{"compound": "Hg4CdO5", "space_group": "C2", "method": "HSE06+D3", "theoretical band gap Eg [eV]": 1.59}
{"compound": "CsFe₂O₄", "space_group": "#2", "method": "r²SCAN+U", "cell volume per atom [Å^3/atom]": 15.4}
{"compound": "NaLu2AuO4", "space_group": "P-3m1", "method": "DFT (r2SCAN)", "heat of formation [eV per atom]": -2.73}
{"compound": "Na₂CdGe₂S₆", "space_group": "#9", "method": "r²SCANh", "theoretical band gap Eg [eV]": 3.47}